DFT results

formula & symmetry & theory & electronic permittivity by r2SCAN \\
\hline
rubidium germanium tribromide & Pna2$_1$ & r2SCAN meta-GGA & 4.06 \\
TlScS$_2$ & P6$_3$/mmc & r2SCAN meta-GGA & 8.03 \\
sodium tin trifluoride & P6$_3$mc & r2SCAN meta-GGA & 2.38 \\
barium fluorogermanate & R-3m & r2SCAN meta-GGA & 2.25 \\